With DFT (PBEsol), we obtain for Hg₂Mg₃S₆Zn in P3m1 an electron band mass of 0.14 m₀.
Calculations on Br₄KPdRb in Pmmm with DFT (r2SCAN) yield an electron band mass of 0.88 m₀.
With DFT (LDA), we obtain for AlBaGaS₄ in P4/nbm an electron band mass of 0.40 m₀.
With GLLB-SC, we obtain for BaBi₂Sr₂ in P3̄m1 an electron band mass of 0.42 m₀.
Calculations on BeCd₄Se₂Te₃ in Imm2 with DFT (r2SCAN) yield an electron band mass of 0.12 m₀.
Calculations on Na3As-type sodium phosphide with SCAN yield an electron band mass of 0.14 m₀.
Calculations on BeZn2HgTe4 in P-42m with r2SCAN+SOC (remark: doubtful) yield an electron band mass of 0.15 m₀.
With vdW-DF2, we obtain for CaO₈Tc₂ in P3̄m1 an electron band mass of 2.08 m₀.